RPBE ΔSCF on r²SCAN+rVV10 geometries run on Ru(0001), with a full layer of H in fcc hollows, surface Ru atom (bonded to H and 12 Ru; 2.1 Å below the adsorbate-free surface's top heavy atom; one of 3 alike) beside intact adsorbed SiH3(NEt2), coverage 0.99 per nm² (remark: its lab check passed, but had no case like this) finished: Ru 3d5/2 core-level binding energy relative to E_F (calibrated against one experimental peak) = 280.05 eV, Ru 3d5/2 binding energy shift relative to the substrate peak = 0.05 eV